HgSbSe2 (space group R-3m) by DFT (PBEsol) => formation energy -0.16 eV per atom
tetragonal TiBaO3 (space group P4mm) by DFT (PBEsol) => formation energy -3.23 eV per atom; vs lab value: formation enthalpy = -1659.8 kJ/mol (298 K)